DFT results

formula & symmetry & theory & result \\
\hline
MgTa5Ru6 & Immm & r²SCAN & net spin magnetic moment including spin–orbit interaction 0.51 μB per formula unit \\
Ca$_{2}$MgF$_{6}$ & P4$_{2}$/mnm & r²SCAN & F 2p electron count per atom (filled states) 5.8; normalized first moment of the occupied F 2p projected density of states about the VBM -1.14 eV \\
Li$_{2}$Ba$_{2}$ThS$_{5}$ & C2/m & r²SCAN+rVV10 & C$_{44}$ 29.7 GPa; C$_{55}$ 21.4 GPa; C$_{66}$ 34.1 GPa; C$_{15}$ 2.2 GPa; C$_{25}$ -0.1 GPa; C$_{35}$ 4.0 GPa \\
C$_{10}$H$_{18}$O$_{4}$ & P$\bar{1}$ & r²SCAN+rVV10 & average Bader volume per C atom 7.8 Å3; average Bader volume per H atom 6.4 Å3; average Bader volume per O atom 15.4 Å3 \\